## monoclinic Ag3TeS in P2_1/c, face: (1 0 0)
a search for surface states (r²SCAN+rVV10) results
remark: a narrow gap among heavy atoms, without spin-orbit coupling
theoretical portion of the bandgap spanned by surface states: 0.00 eV
theoretical energy by which filled surface states extend into the bandgap: 0.00 eV
theoretical extension of empty surface states into the gap from the conduction band edge: 0.00 eV

## triclinic TcFe4Al in P-1
r2SCAN results
net magnetization: 1.7 μB/atom

## orthorhombic Mn5Co in Cmmm
r2SCAN results
theoretical band gap: 0.0 eV

## Ag2SnTe2S in Cmc21
HSE06 results
theoretical min. direct gap: 0.65 eV
theoretical band gap with SOC: 0.49 eV

## tetragonal KInTe2 in I4/mcm, (301) slab
r2SCAN results
E_surf: 0.3 J/m2

## MgAl2O4 spinel in Fd-3m, V_O center
the study of a defect in DD-RSH-CAM (on r²SCAN's structures) results
deepest defect level from the nearest band edge (DD-RSH-CAM): 4.54 eV
DD-RSH-CAM donor ionisation energy E_CBM − ED of the anion vacancy: 3.70 eV

## orthorhombic CaMnO3, (011) slab
r2SCAN results
E_surf: 1.5 J/m2

## monoclinic Zr2Ni6Cu in C2/m, (26-1) slab, no spin
r2SCAN results
E_surf: 2.3 J/m2